Calculated properties

Task: estimate the HSE06+D3(BJ) result for a Cd-for-In substitution (site 3 of 3) in ordered In0.75Ga0.25Se (space group P-1) (1 out of 12) (remark: doubtful).
Answer: net spin moment of the cell 0.500 μB and largest spin moment on one atom 0.060 μB

Q: What does HSE03 give for the (110) surface plane of CaZrIr2 (space group P4/mmm) (9.1 Å thick) (remark: doubtful: it includes the strain energy of another functional's geometry)?
A: The surface energy is 1.7 J/m².

Q: What does MACE-MPA-0 (machine-learned potential) give for a neutral missing Ga atom (5-fold site) in ordered YPt2In0.5Ga1.5 (space group P-4m2) (relative to the pure elements, supercell of 30 atoms)?
A: The defect formation energy is 2.0 eV.

Task: estimate the r2SCAN meta-GGA result for a neutral Zr antisite on the Hf site (site 1 of 2) in Al4Hf2ZrC6 (space group R3m) (periodic cell with 52 atoms).
Answer: density of states within about 0.4 eV of the Fermi level 0.120 states/eV per atom

Q: What does HSE06 hybrid DFT give for MgSnZn2O4 (space group Cm)?
A: The calculated smallest direct gap is 2.664 eV.

Q: What does MS0 give for the (100) surface plane of MgLaZnIn2 (space group I-4m2) (9.0 Å thick)?
A: The density of states within about 0.2 eV of the Fermi level is 0.613 states/eV per atom.

Q: What does HSE06 hybrid DFT give for the (11-20) surface plane of CsCaSbBr6 (space group P312) (7.3 Å thick)?
A: The calculated smallest direct gap is 3.834 eV.

Q: What does PET-OMat-S (machine-learned potential) give for the (001) surface plane of Ti2Ga (space group Cmcm) (9.1 Å thick)?
A: The surface energy is 1.6 J/m².

Q: What does HISS give for a Te-for-Ta substitution in trirutile Ta2VO6 (x_Te = 12.5%) (remark: not the ground state; doubtful: the cell isn't fully relaxed)?
A: The calculated widest gap near the Fermi level is 2.044 eV, the calculated gap between filled and empty levels is 2.044 eV, the net spin moment of the cell is 11 μB and the largest spin moment on one atom is 2.419 μB.

Task: estimate the DFT-LDA result for a neutral Rh antisite on the Co site in SrRhCoSi2 (space group I-4m2) (relative to the pure elements, supercell of 25 atoms) (remark: doubtful: it includes the strain energy of another functional's geometry).
Answer: defect formation energy -1.0 eV

Task: estimate the r2SCAN+rVV10 result for Rb2AgCrCl6 (space group P1).
Answer: net spin moment of the cell 9 μB and largest spin moment on one atom 2.840 μB

Q: What does HSE06 hybrid DFT give for a Pb-for-Sb substitution in AgCuSb (space group P4/nmm) (1 out of 8)?
A: The density of states within about 0.4 eV of the Fermi level is 0.266 states/eV per atom.

Task: estimate the HSE06 hybrid DFT result for Pt4PdCu4 (space group I4/mmm).
Answer: calculated band gap 0.0 eV

Task: estimate the HSE06 hybrid DFT result for a (110) film of TiNbVIr (about 13 Å thick, with Co for the outermost Ir).
Answer: density of states within about 0.2 eV of the Fermi level 0.598 states/eV per atom

Q: What does r2SCAN meta-GGA give for a slab cut parallel to the (10-10) plane of Zr6CO2 (slab thickness of about 15 Å, indexed in the ordered cell, O atoms nearest the surface replaced with S)?
A: The work function is 3.5 eV.

Q: What does optPBE-vdW give for ordered InSe0.5S0.5 (space group P2/m)?
A: The calculated smallest direct gap is 1.328 eV.

Q: What does r2SCAN+rVV10 give for the (110) surface of CoPtNi3Al3 (space group P4mm) (4.0 Å film)?
A: The work function is 4.9 eV.

Task: estimate the SOGGA result for WSiO4 (space group I41md).
Answer: volume 9 Å³ per atom

Q: What does HISS+SOC give for the (110) surface of Mg2RhAu (space group P4/mmm) (11.4 Å film)?
A: The calculated band gap is 0.0 eV.

Task: estimate the PBEsol+DMFT result for the (001) surface plane of VNiGe (space group P21/m) (6.7 Å thick).
Answer: calculated band gap 0.0 eV

Task: estimate the r2SCAN meta-GGA result for ordered TiRu2Sn0.75Ge0.25 (space group Pm-3m).
Answer: energy of mixing from TiRu2Ge and TiRu2Sn in the Fm-3m structure 10.54 meV/atom

Task: estimate the HSE06 hybrid DFT result for Au substituting for Mo in MoP (space group P3m1) (1 in 18) (remark: doubtful).
Answer: substitution energy 3.9 eV

Q: What does PBEsol+D3 give for Cl substituting for I in Cs3Au2I (space group P4/mmm) (1 in 4)?
A: The calculated widest gap near the Fermi level is 1.544 eV and the calculated gap between filled and empty levels is 1.544 eV.

Task: estimate the r2SCAN meta-GGA result for the (100) surface of BaCoSi2 (space group Pmmn) (7.7 Å film).
Answer: mean distance to the nearest neighbour 2.531 Å, distance between the film's outermost nuclei 6.803 Å and shortest distance between two atoms 2.246 Å

Q: What does PET-OMat-S (machine-learned potential) give for the (010) surface plane of Pb6Se5Te (space group C2/m) (19.6 Å thick)?
A: The surface energy is 0.3 J/m².

Q: What does DFT (PBEsol) give for an atomically thin sheet of SnAsTe3?
A: The work function is 4.9 eV.

Task: estimate the HISS result for an atomically thin sheet of FeCuO (space group P4/nmm) (2 ML) (remark: not the ground state).
Answer: calculated band gap 0.0 eV

Task: estimate the HSE06 hybrid DFT result for the (001) surface plane of BaPd4B (space group Pnma) (6.0 Å thick).
Answer: calculated band gap 0.0 eV

Task: estimate the PBEsol+DMFT result for a neutral missing Co atom (site 2 of 5) in FeCo14Ge (space group P4/mmm) (periodic cell with 32 atoms).
Answer: largest lasting moment of a d shell in the paramagnet 1.848 μB and largest instantaneous moment of a d shell 2.402 μB

Q: What does DFT (PBEsol) give for the (110) surface plane of MgZrRhIn (space group F-43m) (7.0 Å thick)?
A: The surface energy is 1.5 J/m².

Q: What does HSE06 hybrid DFT give for TiMo3 (space group Immm)?
A: The density of states within about 0.4 eV of the Fermi level is 0.515 states/eV per atom.

Task: estimate the HSE06 hybrid DFT result for the (010) surface plane of LaBiO3 (space group P21/c) (6.3 Å thick).
Answer: calculated smallest direct gap 3.805 eV